Calculated properties

Within HSE06, ZrTaNb6 (Amm2) (+3.6% shear strain between [001] and [010]) is found to have a calculated E_gap of 0.00 eV.

Within MS-B86bl, Hf3Sn2 (P4/mbm) is found to have a calculated E_gap of 0.00 eV.

In experiments on InN (wurtzite, P63mc), the band gap is 0.69 eV (0 K). Within HSE06, rock-salt indium nitride (Fm-3m) is found to have a calculated E_gap of 1.05 eV.

Within BEEF-vdW, CrCo3 (Pm-3m) is found to have a calculated E_gap of 0.00 eV.